First-principles data

scandium gallium aluminum nitride (ScGa₂Al₃N₆) (P3m1, trigonal) by DFT (PBEsol) -> electron effective mass m* 0.98 m_0
AsClCuGa (I2₁2₁2₁, orthorhombic), biaxially strained by -2.4% in the (100) plane by DFT (PBE) -> electron effective mass m* 0.09 m_0
lead zirconium titanium oxide (Pb₃ZrTi₂O₉) (Pmm2, orthorhombic), biaxially strained by +2% in the (010) plane by DFT (r2SCAN) (remark: doubtful) -> electron effective mass m* 1.27 m_0
indium aluminum oxide (InAlO₃) (R3̄c, rhombohedral) by DFT (PBEsol) -> electron effective mass m* 0.28 m_0
Mg5Cd3Se8 (P222) by DFT (PBEsol) -> electron effective mass m* 0.15 m_0
scandium indium nitride (ScInN₂) (R3̄m, rhombohedral) by DFT (PBEsol) -> electron effective mass m* 0.69 m_0
Ge₅STe₄ (Cm, monoclinic), biaxially strained by +2.4% in the (001) plane by DFT (PBE) -> electron effective mass m* 0.22 m_0
Mg₂SeTe₃Zn₂ (Pm, monoclinic), biaxially strained by +1% in the (001) plane by DFT (PBEsol) -> electron effective mass m* 0.10 m_0
hexagonal La₂O₃ (P3̄m1, trigonal), under biaxial strain of +1.6% in the (0001) plane, other dimensions fixed by DFT (r2SCAN) -> electron effective mass m* 1.27 m_0
beta-Y2Si2O7 (C2/m), +2.25% shear strain between [010] and [100] by DFT (r2SCAN) (remark: doubtful: the differences between the cells may be largely numerical noise or rounding) -> electron effective mass m* 0.52 m_0
scandium indium oxide (ScIn₃O₆) (R3̄, rhombohedral) by DFT (PBEsol) -> electron effective mass m* 0.23 m_0
S₃TeW₂ (Pmc2₁, orthorhombic) by r²SCAN+rVV10 (remark: doubtful) -> electron effective mass m* 0.57 m_0
cadmium zinc selenide (CdZn₂Se₃) (P3m1, trigonal), uniaxially strained by +1.5% along [112̄0] by DFT (PBE) -> electron effective mass m* 0.08 m_0
Ge4Se3S (P-1) by DFT (LDA) -> electron effective mass m* 0.17 m_0
HfTiS4 (P-4m2) by DFT (PBEsol) (remark: doubtful: the gap is so narrow that the bands may be inverted) -> electron effective mass m* 0.10 m_0
La2ScAlO6 (I4/m), +1.5% biaxial strain in the (100) plane by DFT (PBEsol) -> electron effective mass m* 0.68 m_0
CdSnO3 (R32) by DFT (PBE) -> electron effective mass m* 0.14 m_0
Ga₄S₃Se (P3m1, trigonal), biaxially strained by +1.5% in the (0001) plane by DFT (LDA) -> electron effective mass m* 0.14 m_0
AlBN₂ (P3m1, trigonal) by DFT (LDA) -> electron effective mass m* 0.50 m_0
rubidium gallium phosphide (Rb₃GaP₂) (C2/c, monoclinic), with the lattice vectors of K₃GaP₂ by PBE+D3(BJ) -> electron effective mass m* 0.32 m_0
MgZnO2 (P3m1), +1.5% biaxial strain in the (0001) plane by DFT (PBEsol) -> electron effective mass m* 0.25 m_0
yttrium indium aluminum oxide (YIn₂AlO₆) (R3, rhombohedral) by DFT (PBEsol) -> electron effective mass m* 0.30 m_0
InS₆Sb₃ (R3m, rhombohedral) by vdW-DF-C09 -> electron effective mass m* 0.22 m_0
double perovskite MgO₆Sr₂W (I4/m, tetragonal) by DFT (PBEsol) -> electron effective mass m* 1.18 m_0
gallium aluminum nitride (GaAl₂N₃) (P3m1, trigonal), under biaxial strain of -3% in the (0001) plane, other dimensions fixed by DFT (PBE) -> electron effective mass m* 0.31 m_0
Al₂AsInP₂ (Imm2, orthorhombic), with the lattice vectors of GaAl₂P₂As by DFT (PBEsol) -> electron effective mass m* 0.32 m_0
lead strontium titanium oxide (PbSrTi₂O₆) (Fm3̄m, cubic) by DFT (r2SCAN) (remark: doubtful) -> electron effective mass m* 0.65 m_0
SSe₃Sn₄ (Pm, monoclinic), uniaxially strained by +1% along [001] by rev-vdW-DF2 -> electron effective mass m* 0.16 m_0
barium lead zirconium oxide (BaPbZr₂O₆) (Cm, monoclinic) by DFT (PBEsol) -> electron effective mass m* 0.67 m_0
potassium tin sulfide (K₄SnS₄) (P4̄3m, cubic) by DFT (LDA) -> electron effective mass m* 0.42 m_0
SnGeSi2O8 (Pmmm), +0.8% uniaxial strain along [010] by DFT (LDA) -> electron effective mass m* 0.29 m_0
MgCl2 (P42/mnm), -1% biaxial strain in the (001) plane by DFT (PBEsol) -> electron effective mass m* 0.36 m_0